DFT results

| compound | symmetry | functional | remark | m_e* [m0] |
|---|---|---|---|---|
| Mg2 S1 Te3 Zn2 | Pm, No. 6 | OFR2 | - | 0.15 |
| Lu1 O4 Sb1 | C2/m, No. 12 | SCAN+rVV10 | - | 0.49 |
| Al1 Ca1 Nb1 O6 Sr1 | F-43m, No. 216 | vdW-DF-cx | - | 0.82 |
| ordered Al₀.₅In₀.₅F₂ | C2/c, No. 15 | HSE03+SOC | - | 0.72 |
| Ag2 Ga1 S4 Sc1 | I-4, No. 82 | HSE12s | doubtful | 0.39 |
| Al1 As1 Ga2 P2 | Imm2, No. 44 | DFT (r2SCAN) | doubtful | 0.37 |
| Cs2 F5 Ni1 | P4/mmm, No. 123 | DFT (r2SCAN) | doubtful | 9.20 |
| LiIn4F5 | I4/m | DFT-PBEsol | - | 0.24 |
| Mg1 Pb1 Se2 | P-3m1, No. 164 | vdW-DF-cx | - | 0.27 |
| Ag2 As1 Li1 Se3 Te1 | P1, No. 1 | DFT (r2SCAN) | - | 0.16 |
| Au1 Ir1 O2 | P6₃/mmc, No. 194 | LDA+U | - | 0.64 |
| Ir1 Nb1 Si1 | F-43m, No. 216 | DFT (r2SCAN) | - | 0.23 |